DFT results

gas-phase ligand exchange Cu(Me-amd) + AlCl3 → CuCl + Al(Me-amd)Cl2, Me-amd: N,N'-dimethylacetamidinate by PBE0-D3(BJ)//ωB97X-D3(BJ) (remark: not checked against measurements) -> transition-state enthalpy at 298 K (relative to the separated reactants, singlet path, step 2 of 2) -233.4 kJ/mol
H transfer from adsorbed HCOOH to adsorbed acac, giving Hacac* + HCOO*, on Ni(111), Hacac: acetylacetone (enol), acac: acetylacetonate by optB88-vdW//rev-vdW-DF2 (remark: not checked against measurements) -> reaction energy (each species adsorbed separately) -0.29 eV
Sb6 cluster adsorbed on monolayer WS2, unreacted adsorbed state by rev-vdW-DF2 (remark: the same calculation in r2SCAN+rVV10 missed its lab check; the flat form isn't level) -> energy of the heaped or upright form less the flat-lying form -1.65 eV
clean NiSi(010) slab (Miller indices referred to the Pnma cell with b shortest), surface Si atom (bonded to 4 Ni and Si, and to Cl of the adsorbate; 0.1 Å above the adsorbate-free surface's top heavy atom; one of 2 alike) beside reacted SnCl4 (split into Cl2Sn (on Ni and Si) and 2 × Cl (on Si)), areal coverage of 0.89 per square nanometer by RPBE ΔSCF on r²SCAN+rVV10 geometries (remark: its lab check passed, but had no case like this; the thin slab distorts; the surface is metastable, as it has a lower form; other products may be lower) -> core-level Si 2p3/2 binding energy (from the Fermi level, calibrated to one measured line) 99.89 eV, core-level Si 2p3/2 binding-energy shift (relative to the substrate's own line) 0.22 eV
RhAl [Pm-3m], random vacancies on the Rh sublattice, mean over directions with stationary atoms, defect-to-lattice-site ratio 6.1:100, or 12% of the rhodium positions by LDA + Kubo-Greenwood on PBEsol geometries (remark: not checked against measurements) -> residual resistivity 71.0 μΩ cm, residual resistivity per defect concentration 12 μΩ cm per % of sites
a 3-layer stack of H-MoTe2 in AbA CaC AbA stacking, sites lettered from the bottom, anions in capitals by rev-vdW-DF2 with spin-orbit coupling (remark: not checked against measurements) -> calculated band gap 0.82 eV
HfZrO4 [Pc], N on O's site next to Sr on Hf's site, polar orthorhombic phase, Hf and Zr in alternate (001) planes, charge 0, at a 3-fold site of O, C1 symmetry by HSE06 at r²SCAN's lattice -> bond length N-O (at the defect) 1.371 Å
CdTe, interstitial hydrogen, lowest-energy configuration for each charge state by r2SCAN meta-GGA (remark: not checked against measurements) -> relaxation volume (charge +1, Fermi level at the valence band top) 21.3 Å³, relaxation volume (charge +1, Fermi level at the conduction band bottom) 34.0 Å³, slope of the formation energy with tensile biaxial strain in the (001) plane (charge +1, Fermi level at the valence band top) -35 meV/%, slope of the formation energy with tensile strain under uniaxial stress along [110] (charge +1, Fermi level at the valence band top, minimum over orientations) -20 meV/%, slope of the formation energy with tensile strain under uniaxial stress along [110] (charge +1, Fermi level at the valence band top, maximum over orientations) -15 meV/%
free-standing HfO2 slab (parent phase: monoclinic P21/c, orientation: (-111), cation layers: 5), surface loading of 4 H2O for every 44 Å² of each face by r²SCAN on r²SCAN+rVV10 geometries (remark: not checked against measurements; some molecules are loosely bound and turn easily; sensitive to the arrangement of H) -> magnitude of the difference between its faces' vacuum levels 0.06 eV
reaction H2O + GeH(OH)(GeH3)2 → GeH4 + GeH(OH)2(GeH3) in aqueous solution, 1 molar in pure water, molecules treated as undissociated, explicit solvent omitted by PBE0-D3(BJ)/SMD//B3LYP-D4 (remark: checked against only a few measurements) -> Gibbs energy of reaction at 25 °C -6.4 kJ/mol
one Ag dopant at a first-layer Cu lattice site of the Cu(110) slab by BEEF-vdW on rescaled rev-vdW-DF2 geometries (remark: the same calculation in rev-vdW-DF2 missed its lab check on pure metals) -> substitution energy (Ag taken from solid Ag, Cu returned to solid Cu) -0.16 eV, segregation energy (from the like site 3.7 Å deep, negative if this site is favored) -0.61 eV
La- and Nb-codoped o-HfO2 (Pca2₁), La at 6.25% and Nb at 6.25% of the cation sublattice, zero external stress, one special quasi-random Hf28La2Nb2O64 cell, domain-wall-free switching with interchange of the spacer and polar layers by r²SCAN+rVV10 (remark: not checked against measurements; another path to the same state is lower) -> switching barrier 67.7 meV per formula unit
amorphous indium gallium zinc oxide with an atomic ratio of In:Ga:Zn = 1:4:1, O atom (bonded to 4 Ga; 3.62 Å from the defect) at an O vacancy (charge 0; the missing O was bonded to 3 Ga; nearest metals Ga at 1.6 Å, Ga at 1.7 Å, Ga at 2.4 Å, Ga at 2.8 Å and Ga at 3.2 Å) by LAK on r²SCAN geometries (remark: such values missed their lab check; a learned potential made the glass) -> quadrupole coupling C_Q of ¹⁷O 2.71 MHz
gas-phase reaction NH3 + Si(OCH3)(OSiH3)3 → CH3OH + Si(NH2)(OSiH3)3, second reactant: a molecular model of a methoxy group; surface modeled: silica by ωB97M-V//ωB97X-D3(BJ) (remark: not checked against measurements) -> activation enthalpy at 298 K (from separated reactants, singlet path) 120.6 kJ/mol
LiRuGa2 [Fm-3m], single-crystalline, specularity parameter p = 0, average over crystal orientations by r²SCAN with spin–orbit coupling + a Boltzmann size-effect model (remark: not checked against measurements; its bulk resistivity comes from a calculation that missed its lab check) -> square-wire resistivity at 295 K (5 nm wide) 40.7 μΩ cm, square-wire resistivity at 295 K (10 nm wide) 31.9 μΩ cm, square-wire resistivity at 295 K (20 nm wide) 27.7 μΩ cm, square-wire resistivity at 295 K (50 nm wide) 25.3 μΩ cm
bare Ru(0001) slab, reaction RuCp2 → C10H9Ru* + H* (by C-H scission; RuCp2 = bis(cyclopentadienyl)ruthenium) at a full inhibitor layer of acetylacetone (enol) (bound by Hacac → C5H7O2* + ½ H2; 2.5 per nm²), less one molecule per cell,, 1.57 nm² of surface per supercell by r²SCAN+rVV10 -> Bader charge of the reacting Ru atom at the transition state 0.10 e, Bader charge of the reacting C atom at the transition state -0.24 e, Bader charge of the reacting H atom at the transition state 0.00 e
B4C [Cm], interstitial phosphorus by HSE06 hybrid DFT (remark: a lower state may be missing; this method missed its lab check on levels) -> zero phonon line (hole capture at charge -1) 1.93 eV, relaxation energy (hole capture at charge -1) 0.21 eV, mean phonon energy (hole capture at charge -1) 104 meV, lower bound on the Huang Rhys factor (hole capture at charge -1) 2.1, classical barrier to nonradiative capture (hole capture at charge -1) 3.43 eV, emission peak if radiative (hole capture at charge -1) 1.71 eV
GaN, ruthenium substituting for gallium, M_tot = 1 μ_B at q = 0, M_tot = 2 μ_B at q = -1, metastable state at q = -1 by HISS (remark: a lower electronic state was found; the carrier changes its orbital on the way; such barriers missed their lab check, and real ones can be far lower) -> classical capture barrier from the configuration-coordinate curves (electron capture at charge 0) 0.00 eV, Marcus capture barrier (electron capture at charge 0) 0.00 eV, Marcus capture barrier (hole capture at charge -1) 2.23 eV
a-Si3N4 with 4.3 F/nm² and 4.3 NH/nm², tetrakis(dimethylamido)hafnium adsorbed, 1.16 nm² of surface per supercell by transition-state theory on rev-vdW-DF2//r²SCAN+rVV10 (remark: not checked against measurements; one patch of a glass that a learned potential made; the slab has a lower form) -> Arrhenius activation energy of molecular desorption (250 °C) 1.03 eV, log10 of the rate constant of molecular desorption in s⁻¹ (150 °C) 9.7, log10 of the rate constant of molecular desorption in s⁻¹ (250 °C) 12.0
RhCp(CO)2 adsorbed on Rh(111) precovered with 5.1 O per nm², 1.57 nm² cell by r²SCAN+rVV10//rev-vdW-DF2 (remark: the same calculation in rev-vdW-DF2 missed its lab check on clean surfaces; the slab's lower magnetic state isn't used) -> adsorption energy (negative if bound) -3.22 eV
siloxane-bridged α-quartz SiO2(0001) with 4.9 HF/nm² adsorbed on the bare surface, removal of one surface atom as SiF4(g), periodic surface cell, 1.44 nm² in area by HSE06//r²SCAN+rVV10 (remark: not checked against measurements; a rebuilt layer, which a real surface needn't reach; an upper bound) -> removal energy (at the easiest site found, with any ligands taken from the surface) 6.88 eV
regular Si-O bond near the interface of orthorhombic Hf0.5Zr0.5O2(100) on amorphous SiO2, 0.6 Å into the amorphous SiO2 from interface 1, total charge 0, reaction: among the atoms of Si-O + HF, a step that breaks Hf-O, Hf-O, Si-O, Si-F and O-H and forms Hf-O, Hf-O, Si-F, Si-O and O-H by r2SCAN meta-GGA (remark: one path at one site in one model; may include a change elsewhere in the stack; not checked against measurements) -> reaction energy (final less initial state) 1.94 eV
loss of H⁻ from InH2(NH2) on gas-phase electron attachment to leave neutral InH(NH2) by PBE0-D3(BJ)//ωB97X-D3(BJ) (remark: not checked against measurements) -> thermochemical threshold energy at 0 K 2.35 eV
freestanding (001)-oriented nonpolar Pbcn ZrO2 thin film with a thickness of 6 cation layers, indexed in a 5.0 × 5.6 × 5.2 Å basis, double-sided H2O adsorption, 2 per side per 28 Å² cell by one-shot HSE06 on r²SCAN+rVV10 orbitals and geometries (remark: not checked against measurements; the Pbcn crystal isn't quite a minimum; it may have no barrier to the lower form; sensitive to the arrangement of H; only metastable; the k-mesh can miss a band edge) -> ionisation energy (mean of both faces) 7.61 eV, electron affinity (mean of both faces) 1.47 eV, calculated band gap (counting any surface states) 6.14 eV